CdTe (F-43m) with In on 6.25% of the Cd sites (9.0×10²⁰ cm⁻³), periodic array of neutral dopants, at the undoped r2SCAN+rVV10 lattice, no spin-orbit coupling by r2SCAN (remark: not checked against measurements; its carriers are neither clearly free nor bound) -> mean energy of the majority-spin In s level in the conduction band (above the valence band edge) 1.60 eV, bottom of the majority-spin In s level in the conduction band (above the valence band edge) 1.44 eV, top of the majority-spin In s level in the conduction band (above the valence band edge) 1.67 eV, filling of the majority-spin In s level in the conduction band 90 %, share on In of the majority-spin In s level in the conduction band 33 %